the study of doping limits (r2SCAN, against HSE06's band edges) predicts that Mg2CdZn2Se5 in Imm2 has an n-type doping limit below the CBM of -0.29 eV, a lowest Fermi level attainable by p-type doping, referenced to the VBM of -0.09 eV and a larger of the n-type and p-type doping limits of -0.09 eV.

r2SCAN+U gives Ni₄Zn₃Mg₂₄SrO₃₂ in No. 139 an E_f of -2.7 eV/atom.

r2SCAN+rVV10 gives Au₃K₅Cs₂ in No. 36 a mean atomic volume of 44 Å³ per atom.

HSE06 gives SnCuNd₃Se₇ in No. 173 (remark: 4f levels left out) a calculated minimum vertical gap between the valence and conduction bands of 2.16 eV.

r²SCAN predicts that Al₃Pt₂La in No. 12 has a bulk modulus of 121 GPa.

r2SCAN+rVV10 predicts that Hf3N2 in P63mc has a Wulff shape elongation of 1.13, a flatness of the equilibrium crystal habit of 1, an area fraction of the dominant facet family in the Wulff shape of 41 %, a mean specific surface energy of the Wulff polyhedron of 2.468 J m-2, an energy of formation for a particle 5 nanometres in size of -1.365 eV/atom and a sphericity of the Wulff shape of 0.95.

r2SCAN+rVV10 gives ScBiS₃ in No. 62 a net magnetization of 0.0 μB/atom.

HSE06 gives Rb₂Se₅ in No. 19 a calculated minimum vertical gap between the valence and conduction bands of 1.69 eV.

r²SCAN gives Ga₂Sr₃O₆ in No. 161 a shear modulus G of 38 GPa and an elastic modulus (E) of 100 GPa.

the study of doping limits (r2SCAN+rVV10, against HSE06's band edges) predicts that TiAg₃NaSe₄ in No. 215 has an n-type doping limit below the CBM of 1.07 eV, a lowest Fermi level attainable by p-type doping, referenced to the VBM of -0.09 eV and a lesser of the p-type doping limit above EV and the n-type doping limit below EC of -0.09 eV.

r²SCAN predicts that Ba5Ta4O15 in P-3m1 has a shear modulus G of 67 GPa and an elastic modulus (E) of 171 GPa.

HSE06 gives ordered Mg₀.₅Hg₀.₅Te in No. 160 a calculated minimum vertical gap between the valence and conduction bands of 0.98 eV and a calculated band gap in the presence of spin-orbit coupling of 0.69 eV.